CHCHCHCHC(CH)O adsorbed on Ir(211) by rev-vdW-DF2 → shortest C–Ir bond length between adsorbate and surface 2.00 angstrom, shortest O–Ir bond length between adsorbate and surface 2.11 angstrom, length of the longest C-C bond within the adsorbed species 1.47 angstrom, C-O bond length of the adsorbed species 1.28 angstrom
CNH<sub>2</sub> adsorbed on IrAl(110) exposing both Al and Ir atoms by rev-vdW-DF2 → shortest C–Ir bond length between adsorbate and surface 2.00 angstrom, C-N bond length of the adsorbed species 1.32 angstrom, N-H bond length of the adsorbed species 1.02 angstrom